Computed values

crystal; space group; case; functional; remark; result
AlRuSrO₆; P312; (112̄0) slab, 5.0 Å thick film; HSEsol; doubtful: this k-mesh is coarse for a metal; electron affinity 6.03 eV
YB₂C; Pbam; (0 1 0) slab, 10.2 Å thick film; PET-OMat-S (machine-learned potential); -; surface formation energy 2.78 J/m²
Mn2NiAl3; P4/mmm; (110) surface, 7.8 Å film; DFT-PBEsol; -; surface formation energy 2.07 J/m²
PtPd6Au2; C2/m; (100) surface, 8.3 Å film; DFT-HSE06; doubtful: it includes the strain energy of another functional's geometry; surface formation energy 1.45 J/m²
SnAuSc; P6₃mc; (101̄0) slab, 7.8 Å thick film; HSEsol; doubtful: it includes the strain energy of another functional's geometry; surface formation energy 1.58 J/m²
InAlBP3; P3m1; Ge substituting for P (next to 1 B), 1 in 27; DFT (LDA); doubtful: it includes the strain energy of another functional's geometry; ΔE_sub 2.03 eV
ZnSbN; Cm; -; DFT (LDA); doubtful: the average over energy may be far from the value at the Fermi level itself, and can even change the other way; average DOS within approximately ±0.4 eV of the Fermi level 0.194 states/eV per atom
LiHSe; Ama2; -; DFT-r2SCAN; -; atomic volume 18.3 Å^3/atom
PtScMg; P6̄2m; -; DFT-PBEsol; -; lowest optical-branch frequency at the BZ center (negative for an imaginary mode) 61.38 cm⁻¹
Au₃Nb; P4/mmm; Ag_Au center (next to 8 Au and 4 Nb), 1 out of 24; r2SCAN-L; doubtful: it includes the strain energy of another functional's geometry; ΔE_sub 0.35 eV
AlFe₃Y₂; R3̄m; neutral Fe_Al center, pure-element reservoirs, 24-atom supercell; DFT-PBEsol; -; ΔEf 0.58 eV
B₄AsP₃; P4̄3m; -; LAK; -; "strong-absorption onset (α = 10 μm⁻¹) 3.813 eV; power reflection coefficient at 589 nm 25.47 %; refractive index at 589 nm 3.038; 589 nm extinction coefficient 0.009; refractive index at 193 nm 4.892; 193 nm extinction coefficient 3.695"
TaMoWReSe8; Pmm2; -; HSE06+D3(BJ); -; atomic volume 18.8 Å^3/atom
Ba₃GeO; Pnma; (0 0 1) slab, 14.9 Å thick film; DFT-HSE06; -; "avg. NN distance rNN 2.781 Å; geometric slab thickness excluding atomic radii 14.09 Å; minimum nearest-neighbour distance 2.498 Å"
AgYSe₂; P4̄2₁m; (0 0 1) slab, 8.6 Å thick film; DFT-PBEsol; -; ionization potential (IP) 5.61 eV
LaSc5Al4; P4/mmm; Y substituting for La, 1 in 4; DFT-r2SCAN; -; average DOS within approximately ±0.4 eV of the Fermi level 0.636 states/eV per atom
SnZrBr6; C2/m; In substituting for Sn, 1 in 4; DD-RSH-CAM; doubtful; calculated widest DOS gap near the Fermi level EF 1.145 eV
Cd₃STe₂; P3m1; (112̄0) slab, 8.9 Å thick film; DFT-r2SCAN; -; calculated energy band gap 1.81 eV
Ga₂InN₂As; Imm2; (0 1 0) slab, 7.3 Å thick film; DFT-PBEsol; -; average DOS within approximately ±0.2 eV of the Fermi level 0.201 states/eV per atom
LaPt4Ag; F-43m; -; r2SCAN+rVV10; -; average DOS within approximately ±0.4 eV of the Fermi level 0.551 states/eV per atom
Mo₆Ta; R3̄m; (0001) slab, 6.4 Å thick film; vdW-DF2; -; average DOS within approximately ±0.2 eV of the Fermi level 1.095 states/eV per atom
Sn₄Pd; C2/m; Pt_Pd center, 1 out of 6; DFT-r2SCAN; doubtful: it includes the strain energy of another functional's geometry; ΔE_sub -0.32 eV
ordered LaGa₀.₅Al₃.₅; P4mm; neutral v_Al center (site 3 of 5), periodic cell with 30 atoms; DFT-r2SCAN; doubtful: the average over energy may be far from the value at the Fermi level itself, and can even change the other way; average DOS within approximately ±0.4 eV of the Fermi level 0.426 states/eV per atom
Nb2NiSi2; Immm; -; PET-OMat-S (machine-learned potential); -; bulk modulus B 190 GPa